DFT results

O(2×1)/Mo(110) with threefold-hollow adsorption at θ_O = 0.5, Cl atom (in Cl3MoO; bonded to Mo) of reacted MoOCl4 (split into Cl3MoO (on Mo and O) and Cl (on Mo)), coverage 0.89 per nm² | RPBE ΔSCF on r2SCAN+rVV10 geometries (remark: its lab check passed, but had no case like this; other products may be lower) | Cl 2p3/2 core-level binding energy (CLBE, Fermi-level reference, aligned to one measured peak): 197.44 eV
pristine iridium (111) substrate, Cl atom (in BCl2; bonded to B) of reacted BCl3 (split into BCl2 (on Ir) and Cl (on Ir)), coverage 0.98 per nm² | RPBE ΔSCF on r2SCAN+rVV10 geometries (remark: its lab check passed, but had no case like this; other products may be lower) | Cl 2p3/2 core-level binding energy (CLBE, Fermi-level reference, aligned to one measured peak): 199.21 eV